| Formula | Space group | System | Theory | Result | lab value |
|---|---|---|---|---|---|
| NiAs-type MoN | P6₃/mmc | - | DFT-PBE | unit-cell parameter a 2.858 Å; lattice constant c 5.678 Å; theoretical density 9.089 g cm⁻³; average nearest-neighbor distance ⟨dNN⟩ 2.177 Å; minimum first-shell coordination distance d_min of N 2.177 Å; distance from nitrogen to the furthest atom in its first coordination sphere 2.177 Å | MoN (hexagonal): density 9.2 g/cm³ (298 K) |
| O₅SiZn₃ | P4/nmm | -1% biaxial strain in the (001) plane | DFT-PBE | unit-cell parameter a 6.401 Å; lattice constant c 4.784 Å; theoretical density 5.154 g cm⁻³; average nearest-neighbor distance ⟨dNN⟩ 1.809 Å; minimum first-shell coordination distance d_min of Zn 1.911 Å; distance from zinc to the furthest atom in its first coordination sphere 2.366 Å | - |
| Ge₂SiSn | R3m | - | DFT-PBEsol | unit-cell parameter a 4.121 Å; lattice constant c 20.27 Å; theoretical density 4.882 g cm⁻³; average nearest-neighbor distance ⟨dNN⟩ 2.464 Å | - |
| CoGe₃Tm₃ | Cmcm | - | DFT-PBE | unit-cell parameter a 4.009 Å; b 10.38 Å; lattice constant c 13.41 Å | - |
| Co₄HfSi₄Zr | C2/m | +1% uniaxial strain along [100] | DFT-PBEsol | unit-cell parameter a 10.34 Å; b 3.687 Å; lattice constant c 7.385 Å; theoretical density 7.823 g cm⁻³; average nearest-neighbor distance ⟨dNN⟩ 2.343 Å; minimum first-shell coordination distance d_min of Co 2.213 Å | - |
| Ag2CuTi | P4/mmm | at 16 GPa | DFT-PBEsol | unit-cell parameter a 3.758 Å; lattice constant c 4.009 Å; theoretical density 9.595 g cm⁻³; average nearest-neighbor distance ⟨dNN⟩ 2.657 Å; average nearest-neighbor distance at the 12-coordinate Ti site 2.717 Å | - |
| Cd2Zn3S3Se2 | R3m | +1.5% uniaxial strain along [0001] | DFT-r2SCAN | unit-cell parameter a 4.001 Å; lattice constant c 50.35 Å; theoretical density 4.818 g cm⁻³; average nearest-neighbor distance ⟨dNN⟩ 2.399 Å; minimum first-shell coordination distance d_min of Cd 2.521 Å; distance from cadmium to the furthest atom in its first coordination sphere 2.659 Å | - |
| WC | Cmcm | -1.2% uniaxial strain along [100] | DFT-PBEsol | unit-cell parameter a 2.988 Å; b 9.824 Å; lattice constant c 2.983 Å; theoretical density 14.86 g cm⁻³; average nearest-neighbor distance ⟨dNN⟩ 2.118 Å; minimum first-shell coordination distance d_min of C 2.118 Å | unstrained WC (α, hexagonal, P-6m2): density 15.7 g/cm³ (293 K) |
| CoIrRu | P3m1 | -1.5% biaxial strain in the (0001) plane | DFT-PBEsol | unit-cell parameter a 2.604 Å; lattice constant c 6.368 Å; theoretical density 15.65 g cm⁻³; average nearest-neighbor distance ⟨dNN⟩ 2.550 Å; minimum first-shell coordination distance d_min of Ir 2.589 Å; distance from iridium to the furthest atom in its first coordination sphere 2.684 Å | - |
| Ni₃PdSi₄ | Pm | +1.5% biaxial strain in the (001) plane | DFT-PBEsol | unit-cell parameter a 5.327 Å; b 3.401 Å; lattice constant c 5.616 Å; theoretical density 6.444 g cm⁻³; average nearest-neighbor distance ⟨dNN⟩ 2.305 Å; minimum first-shell coordination distance d_min of Pd 2.371 Å | - |
| MoSSe₃Ti | P3m1 | -2% biaxial strain in the (0001) plane | PBE+D3(BJ) | unit-cell parameter a 3.252 Å; lattice constant c 24.99 Å; theoretical density 5.987 g cm⁻³; average nearest-neighbor distance ⟨dNN⟩ 2.482 Å; minimum first-shell coordination distance d_min of Se 2.516 Å; distance from selenium to the furthest atom in its first coordination sphere 2.544 Å | - |
| GdInPt₄ | F4̄3m | - | DFT-PBEsol | unit-cell parameter a 7.555 Å; theoretical density 16.21 g cm⁻³; average nearest-neighbor distance ⟨dNN⟩ 2.819 Å; minimum first-shell coordination distance d_min of Gd 3.133 Å; distance from gadolinium to the furthest atom in its first coordination sphere 3.271 Å | - |